Calculations on Be<sub>5</sub>Cd<sub>3</sub>S<sub>4</sub>Se<sub>4</sub> in P3m1 (at 8 GPa) with MACE-MPA-0 (machine-learned potential) yield a cell volume per atom of 18.0 Å³ per atom.